| compound | space group | system | functional | remark | result |
|---|---|---|---|---|---|
| *RuOF$_{4}$ → *RuOF$_{3}$ + *F on Ru(0001) predosed with fluorine to 11.8 atoms nm⁻² | - | surface cell area 1.02 nm² | harmonic transition-state theory on optB88-vdW//rev-vdW-DF2 | the same calculation in rev-vdW-DF2 missed its lab check on clean surfaces' barriers; may be too fast, as any rise to the separated fragments isn't counted | decadic logarithm of the forward rate coefficient in s⁻¹ at 200 °C -2.1; decadic logarithm of the forward rate coefficient in s⁻¹ at 300 °C 0.0; decadic logarithm of the forward rate coefficient in s⁻¹ at 400 °C 1.4; log10(reaction probability per collision from the gas) at 300 °C, site blocking by the layer ignored -13.1 |
| amorphous ternary oxide containing gallium and zinc in a mole ratio of 2 to 1 | - | O atom (bonded to 1 Ga and 2 Zn at 1.82 to 2.00 Å), pristine, quenched model 7 | LAK on r2SCAN geometries | such values missed their lab check; a learned potential made the glass | ¹⁷O quadrupolar coupling constant C_Q -3.48 MHz |
| wurtzite AlN | P63mc | Ta on Al's site, charge +1, spin 1/2, about Cs symmetry, nucleus: Al with 4 N at 1.86 to 1.90 Å, 3.2 Å from the atom with the most spin, mean of 2 alike | DD-PBE0 on HSE06 geometries | the sign means little, as η is near 1 | quadrupole coupling constant C$_{Q}$(²⁷Al) -3.66 MHz |
| single Ga atom on freestanding monolayer 1H-TaS$_{2}$ with an O_S substitutional defect in the upper face | - | at the highest point of the minimum-energy path through the sheet | rev-vdW-DF2 | - | E$_{def}$(sheet) 4.85 eV |
| amorphous In-Zn oxide (In:Zn = 1:5) | - | O atom (bonded to 4 Zn; 3.35 Å from the defect) at an O vacancy (charge +2; the missing O was bonded to 1 In and 3 Zn; nearest metals Zn at 2.4 Å, Zn at 2.5 Å, Zn at 2.7 Å, Zn at 3.1 Å and In at 3.1 Å) | r2SCAN | not checked against measurements; a learned potential made the glass; includes a lasting rearrangement of the glass; without the cell's charged background, about 0.2 eV higher per unit of positive charge; with the core hole its sign may differ | O 1s BE shift (initial state only) vs. mean O BE of the defect-free film 0.12 eV; O 1s binding energy shift in the initial-state approximation, relative to the same atom without the defect 0.29 eV |
| Mo2 cluster adsorbed on the clean ($\bar{1}$11) surface of monoclinic ZrO$_{2}$ | - | lowest-lying isomer found, unreacted with the support | PBEsol | the same calculation in r2SCAN+rVV10 missed its lab check; rests on an intact structure that is metastable against reacting with the surface | E$_{b}$/n relative to isolated adatoms (positive = attractive) 1.66 eV; adatom detachment energy (one atom, final state an isolated adatom) 3.32 eV |
| amorphous ternary oxide containing indium and zinc in a mole ratio of 1 to 2 | - | Zn atom (bonded to 5 O; 3.56 Å from the defect) at interstitial H (charge -1; as H on metal; nearest metals Zn at 1.6 Å, Zn at 1.9 Å, In at 2.2 Å, Zn at 3.0 Å and In at 3.4 Å) | LAK on r2SCAN geometries | such values missed their lab check; a learned potential made the glass; usually not the lowest form at this charge | ⁶⁷Zn NQCC (C_Q) -10.8 MHz |
| a single Co adatom on Cu(111) with Cr in a quarter of its top layer | - | - | RPBE | the same calculation in r2SCAN+rVV10 missed its lab check on metal adatoms; functionals disagree on its spin; the added element's arrangement is assumed | E$_{b}$ of the adatom relative to the free atom (negative = bound) -2.555 eV |
| bare β-Si3N4(0001) | - | band of the rock of CH3 bonded to N (the 2nd highest in wavenumber of 3 such; 2 modes per cell) at the reacting site after the step SiMe3(NMe2) → SiMe3* + NMe2*, 1.5 nm² cell | rev-vdW-DF2 | not checked against measurements; the product may have lower forms | absolute IR intensity A per cell (E-field perpendicular to the surface) 0.2 km/mol |
| zinc-blende gallium phosphide | - | Si$_{Ga}$–Mg$_{Ga}$ pair, charge 0, Cs symmetry, local vibrational mode: the 4th highest of 4 found about its light atoms, in a phonon gap | r2SCAN | its lab check passed, but had no case like this | Δω$_{harm}$ (²⁸Si→³⁰Si at defect Si) -1.0 cm^-1 |
| MgSiO$_{3}$ glass | - | reaction Mg-O + H2 → Mg-H + H-O of one molecule with one Mg-O bond, one typical site with d(Mg–O) = 1.99 Å, CN(attacked Mg) = 5 O, CN(leaving O) = 1 Si + 2 Mg, angles at O = 121° and 145° to this bond | r2SCAN+rVV10 | a learned potential made the glass | ZPE correction to the energy of the reactant complex (relative to the isolated molecule and pristine glass) 0.15 eV |
| Zr atom occupying an W site in amorphous W$_{2}$C | - | average over sites | r2SCAN | not checked against measurements; a learned potential made the glass; sites were chosen for an easy hop of the host's atom | binding energy to a neighboring W vacancy (positive = attractive) 0.26 eV; jump barrier into an adjacent tungsten vacancy 0.39 eV; vacancy-hop activation energy relative to W self-diffusion (migration barrier difference minus binding energy) -0.87 eV |
| hexagonal cadmium selenide | P6$_{3}$mc | (0001) intrinsic stacking fault of type I2 with an Na interstitial, net charge +1, measured from its minimum-energy bulk position on whichever side of the polar fault is lower in energy | r2SCAN (VASP) | not checked against measurements; uncertain by about 0.01 eV from the potential step across the fault | site energy at 1.3 Å from the fault center toward the cation face, next to 4 Cd and 6 Se 0.285 eV; relative energy of the site coordinated by 4 Se, 1.3 Å from the fault centre towards the anion-terminated face 0.296 eV; site energy at 2.2 Å from the fault center toward the cation face, next to 4 Se 0.314 eV; E$_{site}$ (2.2 Å from the fault midplane toward the anion face, neighbors: 4 Cd + 6 Se) 0.264 eV; site energy at 5.2 Å from the fault center toward the cation face, next to 6 Se and 3 Cd 0.054 eV; E$_{site}$ (5.5 Å from the fault midplane toward the anion face, neighbors: 6 Se + 3 Cd) 0.005 eV |
| C dangling bond (backed by three C, a C on a Si site of the top layer) with Al in place of the C near the interface of SiO2 on the polar faces of 4H-SiC (model 4) | - | depth 1.1 Å in the 4H-SiC, SiO$_{2}$ on Si-face (0001), interface 1 | r2SCAN | one site in one model; shallow levels aren't counted | energetically favoured defect charge q throughout the energy gap of 4H-SiC 0.00 e |
| Hf2Si | I4/mcm | interstitial Si, in an open site, not as a dumbbell, lowest such form found | PBEsol + dilute-defect thermodynamics with r2SCAN vibrations | not checked against measurements | log10 of the equilibrium defect concentration per lattice site at 400 °C in the stoichiometric crystal -31.9; log10 of the equilibrium defect site fraction (per lattice site) at 400 °C, 0.2 at.% Hf excess -45.7; log10 of the equilibrium defect site fraction (per lattice site) at 400 °C, 0.2 at.% Si excess -21.3 |
| 4H-silicon carbide | P6$_{3}$mc | V$_{C}$–Al$_{Si}$ pair, 4H polytype, charge -1, Cs symmetry, local vibrational mode: the only one, mostly of atoms other than the defect's Al, in a phonon gap | RPBE at r2SCAN's lattice | its lab check passed, but had no case like this; the ground state's spin is unsure | harmonic vibrational wavenumber 687 cm^-1 |